Calculated properties

* reaction CO* → C* + O* on Si-terminated Mo3Si(110) precovered with 3.0 CO per nm², slab cell with a surface area of 1.35 nm²: harmonic transition-state theory on rev-vdW-DF2 (remark: this method missed its lab check on clean surfaces' barriers; any barrier to entering the layer is left out) log10 of the reactive sticking probability at 300 °C, assuming no blocking by the layer -5.6
* m-zirconia, Ge–Ta defect pair (Ge_{Zr}–Ta_{Zr}), charge 0, spin 1/2, about C1 symmetry, nucleus: O with 1 Ge at 1.84 Å and 2 Zr at 2.07 to 2.17 Å, 1.84 Å from the atom with the most spin: HSE06 (remark: this charge is never the stable one) isotropic part of the ¹⁷O hyperfine tensor -52.6 MHz, A_dip(¹⁷O) (A∥ = A_iso + 2A_dip) -13.7 MHz, ¹⁷O quadrupolar coupling constant CQ -3.92 MHz, quadrupolar asymmetry parameter ηQ 0.36, net unpaired spin inside the atomic Voronoi polyhedron 0.080 electrons, net s-electron spin within the atom's projector augmented-wave sphere 0.006 electrons
* luzonite-type Ga₃AlAs₄, I-for-As substitution (I_{As}), ordered phase of the alloy: DD-RSH-CAM (2+/0) defect level above the top of the valence band 1.47 eV, (2+/0) defect level below the bottom of the conduction band 0.42 eV
* amorphous indium-gallium oxide (1:1 In:Ga), O atom (bonded to 2 In and 1 Ga; 3.99 Å from the defect) at interstitial H (charge +1; as a hydroxyl; nearest metals In at 2.4 Å, Ga at 2.4 Å, Ga at 2.5 Å, In at 2.6 Å and In at 3.8 Å): r2SCAN (remark: such values missed their lab check; a learned potential made the glass) ¹⁷O QCC (C_Q) 6.28 MHz, ηQ 0.37
* gaseous AuBr2, name: gold dibromide: binary-encounter-Bethe (BEB) theory on G0W0 levels//ωB97X-D3(BJ) (remark: not checked against measurements) Maxwellian EII rate coefficient at kT_e = 2 eV 4.4e-16 m³/s, Maxwellian EII rate coefficient at kT_e = 3 eV 3.7e-15 m³/s, Maxwellian EII rate coefficient at kT_e = 5 eV 2.3e-14 m³/s, Maxwellian EII rate coefficient at kT_e = 10 eV 1.1e-13 m³/s
* Ni(CH3NC(CH3)NCH2)(Me-amd) adsorbed on Al-terminated Ni2Al3(10-11), Me-amd: N,N'-dimethylacetamidinate: r²SCAN+rVV10//rev-vdW-DF2 (remark: the same calculation in rev-vdW-DF2 missed its lab check) E_form using solid Ni and CH₄, NH₃ and H₂ gases as references 5.91 eV
* α-cristobalite SiO₂(101) surface with 4.9 single silanol groups per nm², band of the bend of HfH bonded to two Cl and two O (mixed with the motion of the slab's own bonds; Si-O stretch of OH bonded to Hf and Si; one mode per cell) at the reacting site after the step O-HfCl3* + H2 → O-HfHCl2* + HCl (earlier: HfCl4 binds at O-H and loses Cl as HCl), 1.6 nm² per periodic cell: PBEsol (remark: not checked against measurements; the product may have lower forms; less sure, as it couples to atoms that were held) integrated IR absorption intensity per cell, polarised along the surface normal 130 km/mol
* (001)-oriented anatase TiO₂ after surface hydroxylation (4.7 × 10¹⁴ terminal OH groups/cm²), surface O atom (bonded to Ti, and to Si of the adsorbate; accepting an H bond from O; 0.1 Å above the adsorbate-free surface's top heavy atom) beside the adsorbed product of the step O-H* + SiH2Cl2 → O-SiH2Cl* + HCl, surface coverage 0.78 nm⁻²: r²SCAN ΔSCF on r²SCAN+rVV10 geometries (remark: its lab check passed, but had no case like this; the real surface's full reconstruction is left out; the product may have lower forms) O 1s binding energy (referenced to the vacuum level of the adsorbate-free surface, calibrated to one measured line) 536.67 eV, XPS chemical shift of O 1s from the substrate component 1.02 eV, O 1s core-level shift excluding final-state screening, relative to the same line of the substrate 0.02 eV, core-hole screening contribution to the O 1s BE shift relative to the substrate signal 1.00 eV
* amorphous gallium-zinc oxide (2:1 Ga:Zn), O atom (bonded to 2 Ga and 2 Zn; to 1 Ga and 2 Zn without the defect; 3.14 Å from the defect) at interstitial H (charge -1; as a hydroxyl; nearest metals Ga at 2.4 Å, Zn at 2.7 Å, Ga at 2.7 Å, Ga at 3.0 Å and Zn at 3.1 Å): r2SCAN (remark: not checked against measurements; a learned potential made the glass; metals trap two of the electrons; without the cell's charged background, about 0.2 eV higher per unit of positive charge; with the core hole its sign may differ) initial-state chemical shift of the O 1s binding energy from its mean in the defect-free film -0.71 eV, O 1s BE shift (initial state only, same atom, defective minus pristine) -0.17 eV
* Al(CH₃)₂Cl* dissociation to Al(CH₃)₂* and Cl* on the Al/Ni-terminated NiAl(110) surface at a preadsorbed PF₃ coverage of 3.2 nm⁻², slab cell with a surface area of 0.94 nm²: RPBE//rev-vdW-DF2 (remark: it may split as it lands; no saddle was found on the path; the reactant is unbound in this method, so this means little) barrier along the proposed path, relative to the adsorbed reactant 0.22 eV
* amorphous oxide with a metal composition of In:Ga:Zn = 1:1:2, In atom (bonded to 6 O; 2.34 Å from the defect) at an O vacancy (charge +2; the missing O was bonded to 2 In and 2 Zn; nearest metals Zn at 1.8 Å, In at 2.3 Å, In at 2.3 Å, Zn at 2.8 Å and Ga at 3.3 Å): LAK on r²SCAN geometries (remark: such values missed their lab check, which had only other elements; a learned potential made the glass) QCC C_Q for In-115 -246 MHz
* amorphous indium-zinc oxide (1:1 In:Zn), O atom (bonded to 2 In and 2 Zn; 2.92 Å from the defect) at an O vacancy (charge +2; the missing O was bonded to 2 In and 2 Zn; nearest metals In at 2.2 Å, Zn at 2.3 Å, Zn at 2.5 Å, In at 2.7 Å and Zn at 2.9 Å): HSE06 on r²SCAN geometries (remark: such values missed their lab check; a learned potential made the glass; includes a lasting rearrangement of the glass) ¹⁷O QCC (C_Q) -2.18 MHz
* SrTiO₃ with an amorphous structure, reaction Sr-O + H2 → Sr-H + H-O of one molecule with one Sr-O bond, single 2.55 Å bond chosen for low ETS, 8 O around the attacked Sr, 2 Ti and 2 Sr around the leaving O, whose other bonds make 99°, 118° and 155° with this one: transition-state theory on r²SCAN+rVV10 (remark: not checked against measurements; a learned potential made the glass; other bonds change too; the search is unsure in glasses with a metal; reducing the cations instead may be far more favourable; the attacked bond doesn't fully break; no tunnelling or back reaction) common logarithm of the rate constant in s⁻¹ at T = 400 °C, given a molecule neighboring the bond 12.3, log10 per-bond rate (s⁻¹, equilibrated with 1 bar of gas, 400 °C) 2.7, common logarithm of the rate constant in s⁻¹ at T = 900 °C, given a molecule neighboring the bond 12.5, log10 per-bond rate (s⁻¹, equilibrated with 1 bar of gas, 900 °C) 4.3
* amorphous In-Ga-Zn oxide (In:Ga:Zn = 2:1:3), O atom (bonded to 3 In; 3.69 Å from the defect) at interstitial H (charge +1; as a hydroxyl; nearest metals Zn at 2.4 Å, Zn at 2.5 Å, Zn at 2.6 Å, Ga at 2.9 Å and Zn at 3.2 Å): r2SCAN (remark: not checked against measurements; a learned potential made the glass; includes a lasting rearrangement of the glass; without the cell's charged background, about 0.2 eV higher per unit of positive charge; with the core hole its sign may differ) initial-state chemical shift of the O 1s binding energy from its mean in the defect-free film -0.37 eV, O 1s BE shift (initial state only, same atom, defective minus pristine) 0.15 eV
* (110) face of bare tungsten, ordered monolayer of the alcohol C10H5F17O (R-OH → RO* + ½ H2, R = 1H,1H,2H,2H-perfluorodecyl): BEEF-vdW on rev-vdW-DF2 geometries (remark: this kind of calculation missed its lab check) packing density with the lowest energy per molecule among 2.36, 2.83 and 3.54 2.83 molecules/nm²
* Ge(100)-(2×1), with one SH and one H on each dimer, and every SH on the same side of the row, band of the S-H stretch of weakly hydrogen-bonded SH bonded to Ge (the lower in wavenumber of 2 such; one mode per cell) at the reacting site after the step S-H* + Hf(NMe2)4 → S-Hf(NMe2)3* + HNMe2, 1.3 nm² cell: PBEsol (remark: not checked against measurements; the product may have lower forms) integrated IR absorption intensity per cell, polarised along the surface normal 7.5 km/mol